DFT results

Crystal & System & Theory & Remark & Harmonic wavenumber [cm-1] & Anharmonic wavenumber (Morse estimate) [cm-1] & Harmonic wavenumber with D in place of H [cm-1] \\
\hline
(101)-oriented alpha-cristobalite SiO₂ with 4.9 Q3 Si-OH surface sites per nm² & band of the symmetric C-H stretch of CH3 bonded to N (one mode per cell) at the reacting site after the step O-HfCl3* + MeNH2 → O-HfCl2(NHMe)* + HCl (earlier: HfCl4 binds at O-H and loses Cl as HCl), 1.6 nm² surface cell & r2SCAN+rVV10 & such values missed their lab check in r2SCAN+rVV10; the product may have lower forms & 3003 & 2875 & 2157 \\